Simulation summary

According to r2SCAN meta-GGA, W-site Mo at the commensurate tetragonal WSi₂(110)/TiN(111) heterointerface, Ti-terminated on the TiN side (Γ = 1/0.71 atoms/nm², 4:9 interface supercell, twisted by 0.2°, TiN lattice strained 1.2% and 0.4%) (remark: not checked against measurements; an idealized interface, with no sites tried inside the TiN; the conductor would break within itself first) has an E_seg^FS, substitutional solute from bulk WSi₂ to the WSi₂ fracture surface (negative = bound) of -0.17 eV.